Simulation summary

Task: estimate the PBEsol ΔSCF on r²SCAN+rVV10 geometries result for a Ru atom (in C9H10O2Ru; bonded to 8 C) of reacted RuCpEt(CO)2 (inserted into a surface Si-N bond) on amorphous Si3N4 (NH2: 4.3 nm⁻², NH: 4.3 nm⁻²) (adsorbed at a surface density of 0.86 × 10¹⁴ per cm²) (remark: not checked against measurements; one small patch, and a learned potential made the glass; the surface is metastable, as it has a lower form; other products may be lower; less sure for a transition metal in a compound).
Answer: core-level Ru 3d5/2 binding-energy shift (relative to Ru bonded to 8 C in gaseous RuCpEt(CO)2) -2.73 eV

Q: What does HSE06 on r²SCAN geometries (VASP) give for hydrogen interstitial at an intrinsic-type stacking fault with (111) fault plane in cubic Si [No. 227] (charge state +1) (remark: not checked against measurements)?
A: The segregation energy (on the lowest site in the fault, negative if bound) is -0.033 eV.

Task: estimate the transition-state theory on optB88-vdW//r²SCAN+rVV10 result for the reaction O-[C3H9Si]* + MoOCl4 → O-MoOCl3* + [C3H9Si]Cl at a full inhibitor layer of (dimethylamino)trimethylsilane (bound by SiMe3(NMe2) + H* → SiC3H9* + C2H7N; 2.7 per nm²), less one molecule per cell, on OH-terminated amorphous Al2O3 (7.2 OH nm⁻²) (cell footprint 1.11 nm², gas pressure set to 10 Pa) (remark: not checked against measurements; one patch of a glass that a learned potential made; the slab has a lower form; with estimated vibrations).
Answer: log10 of the rate constant of the reaction from the adsorbed state in s⁻¹ (400 °C) 5.0

Q: What does transition-state theory on ωB97M-V//r²SCAN+rVV10 give for butylsilane adsorbed on methylated amorphous SiO2 (a model of SiOCH), with 2.8 Si-CH3 and 1.4 OH per nm² (1.45 nm² cell) (remark: not checked against measurements; one patch of a glass that a learned potential made; the slab may have a lower form)?
A: The Arrhenius activation energy of molecular desorption (250 °C) is 0.57 eV, the log10 of the rate constant of molecular desorption in s⁻¹ (150 °C) is 10.5, the log10 of the rate constant of molecular desorption in s⁻¹ (250 °C) is 11.9 and the log10 of the rate constant of molecular desorption in s⁻¹ (350 °C) is 12.7.

Task: estimate the RPBE-D3//r²SCAN+rVV10 result for tBuOH adsorbed on bare anatase TiO2(101) (coverage 0.86 per nm², intact).
Answer: adsorption energy (negative if bound) -1.07 eV

Q: What does r²SCAN+rVV10 give for monoclinic ZrO2 (P21/c), 6.25% Ce on cation sites, with adjacent dopant planes stacked along the polar phase's c axis (variable-cell relaxation to zero stress, Zr30Ce2O64 supercell)?
A: The mean Born effective charge of Ce is 5.54 e, the mean Born effective charge of Zr is 5.33 e and the mean Born effective charge of O is -2.67 e.

Q: What does r²SCAN+rVV10 give for a free-standing (100) film of 6 cation layers cut from polar orthorhombic (Pca21) ZrO2 (polar axis c, at -3% biaxial strain, bare) (remark: not checked against measurements; the k-mesh can miss a band edge)?
A: The ionisation energy (mean of both faces) is 7.86 eV, the electron affinity (mean of both faces) is 3.63 eV and the computed band gap (counting any surface states) is 4.2 eV.

Task: estimate the ωB97X-D3(BJ) result for gaseous Si(allyl)Cl3⁻ (doublet, anion of: (allyl)trichlorosilane).
Answer: lowest Hirshfeld spin population on one Cl atom 0.05 and highest Hirshfeld spin population on one Cl atom 0.18